Relaxed structures from a DFT study of CH3O adsorbed on Hf/N-terminated HfN(100)

They can include metastable forms and reference structures, such as a clean host or a free molecule. Learned potentials proposed many of the starting structures, and made any amorphous part.

A slab (CH3Hf40N40O), relaxed in rev-vdW-DF2 with the first 40 atoms held:
85
Lattice="10.1277 0 0 0 10.1277 0 0 0 25" pbc="T T F"
N 0.01 0 6
Hf 5.074 0 6
N 3.048 1.013 6
Hf 8.112 1.013 6
Hf 1.023 2.026 6
N 6.087 2.026 6
Hf 4.061 3.038 6
N 9.125 3.038 6
N 2.035 4.051 6
Hf 7.099 4.051 6
Hf 0.01 5.064 6
N 5.074 5.064 6
Hf 3.048 6.077 6
N 8.112 6.077 6
N 1.023 7.089 6
Hf 6.087 7.089 6
N 4.061 8.102 6
Hf 9.125 8.102 6
Hf 2.035 9.115 6
N 7.099 9.115 6
Hf 0.01 0 8.265
N 5.074 0 8.265
Hf 3.048 1.013 8.265
N 8.112 1.013 8.265
N 1.023 2.026 8.265
Hf 6.087 2.026 8.265
N 4.061 3.038 8.265
Hf 9.125 3.038 8.265
Hf 2.035 4.051 8.265
N 7.099 4.051 8.265
N 0.01 5.064 8.265
Hf 5.074 5.064 8.265
N 3.048 6.077 8.265
Hf 8.112 6.077 8.265
Hf 1.023 7.089 8.265
N 6.087 7.089 8.265
Hf 4.061 8.102 8.265
N 9.125 8.102 8.265
N 2.035 9.115 8.265
Hf 7.099 9.115 8.265
Hf 5.074 -0.001 10.53
Hf 8.135 1 10.525
Hf 1.01 2.002 10.525
Hf 4.058 3.04 10.529
Hf 7.097 4.048 10.529
Hf 0.01 5.063 10.529
N 5.074 5.064 10.546
Hf 3.051 6.079 10.529
Hf 6.09 7.087 10.529
Hf 9.138 8.123 10.524
Hf 2.014 9.126 10.524
N 0.01 -0.001 10.6
N 3.046 1.012 10.556
N 6.095 2.02 10.559
N 9.126 3.035 10.555
N 2.031 4.042 10.559
N 8.117 6.085 10.558
N 1.023 7.091 10.557
N 4.053 8.106 10.558
N 7.102 9.115 10.556
Hf 3.063 1.016 12.707
Hf 6.082 2.029 12.707
Hf 9.12 3.055 12.703
Hf 2.041 4.055 12.707
Hf 5.074 5.063 12.71
Hf 8.108 6.072 12.707
Hf 1.028 7.074 12.707
Hf 4.066 8.097 12.707
Hf 7.086 9.109 12.707
N 8.106 1.019 12.809
N 1.028 2.033 12.809
N 9.121 8.096 12.81
N 2.041 9.108 12.81
N 4.058 3.038 12.856
N 7.099 4.047 12.857
N 0.01 5.063 12.854
N 3.05 6.079 12.855
N 6.09 7.088 12.856
N 5.075 10.127 12.855
Hf 0.011 10.125 13.013
O 10.106 0.104 14.977
C 9.828 0.981 16.026
H 8.777 1.336 15.985
H 0.359 1.873 15.989
H 9.979 0.49 17.003

A slab (CH3Hf40N40O), relaxed in rev-vdW-DF2 with the first 40 atoms held:
85
Lattice="10.1277 0 0 0 10.1277 0 0 0 25" pbc="T T F"
N 0.01 0 6
Hf 5.074 0 6
N 3.048 1.013 6
Hf 8.112 1.013 6
Hf 1.023 2.026 6
N 6.087 2.026 6
Hf 4.061 3.038 6
N 9.125 3.038 6
N 2.035 4.051 6
Hf 7.099 4.051 6
Hf 0.01 5.064 6
N 5.074 5.064 6
Hf 3.048 6.077 6
N 8.112 6.077 6
N 1.023 7.089 6
Hf 6.087 7.089 6
N 4.061 8.102 6
Hf 9.125 8.102 6
Hf 2.035 9.115 6
N 7.099 9.115 6
Hf 0.01 0 8.265
N 5.074 0 8.265
Hf 3.048 1.013 8.265
N 8.112 1.013 8.265
N 1.023 2.026 8.265
Hf 6.087 2.026 8.265
N 4.061 3.038 8.265
Hf 9.125 3.038 8.265
Hf 2.035 4.051 8.265
N 7.099 4.051 8.265
N 0.01 5.064 8.265
Hf 5.074 5.064 8.265
N 3.048 6.077 8.265
Hf 8.112 6.077 8.265
Hf 1.023 7.089 8.265
N 6.087 7.089 8.265
Hf 4.061 8.102 8.265
N 9.125 8.102 8.265
N 2.035 9.115 8.265
Hf 7.099 9.115 8.265
Hf 5.07 0.003 10.529
Hf 8.11 1.01 10.529
Hf 1.023 2.026 10.529
N 6.087 2.026 10.546
Hf 4.063 3.042 10.529
Hf 7.103 4.05 10.529
Hf 0.023 5.088 10.525
Hf 3.025 6.09 10.525
Hf 6.087 7.09 10.53
Hf 9.147 8.091 10.524
Hf 2.023 9.094 10.524
N 3.044 1.005 10.558
N 9.13 3.047 10.559
N 2.035 4.054 10.555
N 5.065 5.069 10.559
N 8.115 6.078 10.556
N 1.023 7.09 10.601
N 4.058 8.102 10.556
N 7.107 9.111 10.558
N 0.01 10.126 10.557
Hf 0.005 0.015 12.707
Hf 3.053 1.018 12.707
Hf 6.086 2.026 12.71
Hf 9.119 3.035 12.707
Hf 2.041 4.035 12.703
Hf 5.079 5.06 12.707
Hf 8.098 6.074 12.707
Hf 4.075 8.108 12.707
Hf 7.095 9.12 12.707
N 0.004 5.057 12.809
N 3.055 6.071 12.809
N 9.12 8.109 12.81
N 2.039 9.122 12.81
N 5.07 0.002 12.856
N 8.111 1.01 12.855
N 1.022 2.027 12.854
N 4.062 3.043 12.857
N 7.103 4.051 12.856
N 6.086 7.091 12.855
Hf 1.022 7.093 13.014
O 1.059 6.988 14.977
H 0.674 5.236 16.016
H 2.39 5.752 15.976
C 1.344 6.12 16.03
H 1.216 6.624 17.005

A slab (CH3Hf40N40O), relaxed in rev-vdW-DF2 with the first 40 atoms held:
85
Lattice="10.1277 0 0 0 10.1277 0 0 0 25" pbc="T T F"
N 0.01 0 6
Hf 5.074 0 6
N 3.048 1.013 6
Hf 8.112 1.013 6
Hf 1.023 2.026 6
N 6.087 2.026 6
Hf 4.061 3.038 6
N 9.125 3.038 6
N 2.035 4.051 6
Hf 7.099 4.051 6
Hf 0.01 5.064 6
N 5.074 5.064 6
Hf 3.048 6.077 6
N 8.112 6.077 6
N 1.023 7.089 6
Hf 6.087 7.089 6
N 4.061 8.102 6
Hf 9.125 8.102 6
Hf 2.035 9.115 6
N 7.099 9.115 6
Hf 0.01 0 8.265
N 5.074 0 8.265
Hf 3.048 1.013 8.265
N 8.112 1.013 8.265
N 1.023 2.026 8.265
Hf 6.087 2.026 8.265
N 4.061 3.038 8.265
Hf 9.125 3.038 8.265
Hf 2.035 4.051 8.265
N 7.099 4.051 8.265
N 0.01 5.064 8.265
Hf 5.074 5.064 8.265
N 3.048 6.077 8.265
Hf 8.112 6.077 8.265
Hf 1.023 7.089 8.265
N 6.087 7.089 8.265
Hf 4.061 8.102 8.265
N 9.125 8.102 8.265
N 2.035 9.115 8.265
Hf 7.099 9.115 8.265
Hf 5.076 0.003 10.529
Hf 8.116 1.01 10.529
Hf 1.036 2.047 10.524
Hf 4.04 3.049 10.524
Hf 7.099 4.051 10.53
Hf 0.033 5.051 10.525
Hf 3.036 6.053 10.525
Hf 6.084 7.091 10.529
Hf 9.123 8.099 10.529
Hf 2.035 9.115 10.529
N 7.099 9.115 10.546
N 0.015 0.008 10.558
N 3.049 1.014 10.557
N 6.079 2.03 10.558
N 9.128 3.038 10.556
N 2.036 4.051 10.6
N 5.071 5.063 10.556
N 8.121 6.071 10.559
N 1.024 7.086 10.555
N 4.056 8.093 10.559
Hf 3.053 0.998 12.707
Hf 6.092 2.02 12.707
Hf 9.111 3.033 12.707
Hf 5.089 5.067 12.707
Hf 8.107 6.08 12.707
Hf 1.017 7.106 12.703
Hf 4.067 8.106 12.707
Hf 7.1 9.114 12.71
Hf 0.005 10.123 12.707
N 1.019 2.019 12.81
N 4.066 3.031 12.81
N 0.004 5.07 12.809
N 3.054 6.084 12.809
N 5.075 0.003 12.855
N 8.116 1.011 12.856
N 7.1 4.05 12.855
N 6.083 7.089 12.856
N 9.125 8.098 12.857
N 2.036 9.114 12.854
Hf 2.037 4.048 13.014
O 2.003 4.152 14.978
C 1.732 5.019 16.035
H 0.694 5.41 15.98
H 2.421 5.889 16.029
H 1.846 4.506 17.007

A slab (CH3Hf40N40O), relaxed in rev-vdW-DF2 with the first 40 atoms held:
85
Lattice="10.1277 0 0 0 10.1277 0 0 0 25" pbc="T T F"
N 0.01 0 6
Hf 5.074 0 6
N 3.048 1.013 6
Hf 8.112 1.013 6
Hf 1.023 2.026 6
N 6.087 2.026 6
Hf 4.061 3.038 6
N 9.125 3.038 6
N 2.035 4.051 6
Hf 7.099 4.051 6
Hf 0.01 5.064 6
N 5.074 5.064 6
Hf 3.048 6.077 6
N 8.112 6.077 6
N 1.023 7.089 6
Hf 6.087 7.089 6
N 4.061 8.102 6
Hf 9.125 8.102 6
Hf 2.035 9.115 6
N 7.099 9.115 6
Hf 0.01 0 8.265
N 5.074 0 8.265
Hf 3.048 1.013 8.265
N 8.112 1.013 8.265
N 1.023 2.026 8.265
Hf 6.087 2.026 8.265
N 4.061 3.038 8.265
Hf 9.125 3.038 8.265
Hf 2.035 4.051 8.265
N 7.099 4.051 8.265
N 0.01 5.064 8.265
Hf 5.074 5.064 8.265
N 3.048 6.077 8.265
Hf 8.112 6.077 8.265
Hf 1.023 7.089 8.265
N 6.087 7.089 8.265
Hf 4.061 8.102 8.265
N 9.125 8.102 8.265
N 2.035 9.115 8.265
Hf 7.099 9.115 8.265
Hf 8.125 1.036 10.525
Hf 1 2.038 10.525
Hf 4.061 3.039 10.53
Hf 7.121 4.04 10.524
Hf 10.125 5.043 10.524
Hf 3.045 6.079 10.529
Hf 6.084 7.087 10.529
N 4.061 8.102 10.546
Hf 9.125 8.103 10.529
Hf 2.038 9.118 10.529
Hf 5.077 10.126 10.529
N 0.009 0.003 10.555
N 3.04 1.018 10.559
N 6.089 2.027 10.557
N 9.125 3.039 10.601
N 2.033 4.051 10.556
N 5.082 5.06 10.559
N 8.112 6.075 10.557
N 1.018 7.081 10.558
N 7.104 9.124 10.559
Hf 3.054 1.009 12.707
Hf 6.072 2.023 12.707
Hf 2.049 4.057 12.707
Hf 5.069 5.069 12.707
Hf 8.107 6.092 12.707
Hf 1.027 7.094 12.707
Hf 4.061 8.103 12.71
Hf 7.094 9.111 12.707
Hf 0.016 10.111 12.703
N 8.107 1.006 12.809
N 1.029 2.02 12.809
N 7.094 4.058 12.81
N 0.014 5.071 12.81
N 5.077 0 12.856
N 4.06 3.039 12.855
N 3.045 6.078 12.856
N 6.085 7.087 12.855
N 9.125 8.103 12.854
N 2.036 9.119 12.857
Hf 9.124 3.041 13.014
O 9.158 2.938 14.977
H 8.785 1.185 16.018
H 0.367 1.719 15.991
C 9.445 2.076 16.035
H 9.303 2.582 17.007

A slab (CH3Hf40N40O), relaxed in rev-vdW-DF2 with the first 40 atoms held:
85
Lattice="10.1277 0 0 0 10.1277 0 0 0 25" pbc="T T F"
N 0.01 0 6
Hf 5.074 0 6
N 3.048 1.013 6
Hf 8.112 1.013 6
Hf 1.023 2.026 6
N 6.087 2.026 6
Hf 4.061 3.038 6
N 9.125 3.038 6
N 2.035 4.051 6
Hf 7.099 4.051 6
Hf 0.01 5.064 6
N 5.074 5.064 6
Hf 3.048 6.077 6
N 8.112 6.077 6
N 1.023 7.089 6
Hf 6.087 7.089 6
N 4.061 8.102 6
Hf 9.125 8.102 6
Hf 2.035 9.115 6
N 7.099 9.115 6
Hf 0.01 0 8.265
N 5.074 0 8.265
Hf 3.048 1.013 8.265
N 8.112 1.013 8.265
N 1.023 2.026 8.265
Hf 6.087 2.026 8.265
N 4.061 3.038 8.265
Hf 9.125 3.038 8.265
Hf 2.035 4.051 8.265
N 7.099 4.051 8.265
N 0.01 5.064 8.265
Hf 5.074 5.064 8.265
N 3.048 6.077 8.265
Hf 8.112 6.077 8.265
Hf 1.023 7.089 8.265
N 6.087 7.089 8.265
Hf 4.061 8.102 8.265
N 9.125 8.102 8.265
N 2.035 9.115 8.265
Hf 7.099 9.115 8.265
Hf 5.087 0.023 10.525
Hf 8.091 1.026 10.524
Hf 1.023 2.025 10.529
Hf 4.085 3.026 10.526
Hf 7.088 4.029 10.524
Hf 0.007 5.066 10.529
Hf 3.047 6.074 10.529
N 1.023 7.089 10.546
Hf 6.087 7.09 10.53
Hf 9.127 8.106 10.529
Hf 2.039 9.113 10.529
N 0.002 0.005 10.558
N 3.052 1.014 10.555
N 6.087 2.026 10.6
N 9.123 3.039 10.557
N 2.044 4.046 10.559
N 5.075 5.061 10.556
N 8.108 6.069 10.559
N 4.066 8.111 10.559
N 7.099 9.118 10.556
Hf 3.032 1.007 12.704
Hf 9.14 3.043 12.707
Hf 2.032 4.057 12.707
Hf 5.071 5.079 12.707
Hf 8.118 6.082 12.707
Hf 1.024 7.09 12.71
Hf 4.057 8.097 12.707
Hf 7.105 9.101 12.707
Hf 0.015 10.123 12.707
N 8.119 1.009 12.81
N 4.054 3.044 12.809
N 7.106 4.056 12.81
N 5.068 10.121 12.809
N 1.024 2.026 12.855
N 0.007 5.065 12.855
N 3.049 6.073 12.856
N 6.088 7.09 12.855
N 9.126 8.106 12.856
N 2.04 9.114 12.857
Hf 6.09 2.026 13.013
O 5.985 1.986 14.977
H 4.62 0.723 15.895
C 5.111 1.711 16.027
H 4.312 2.477 16.096
H 5.645 1.692 16.994
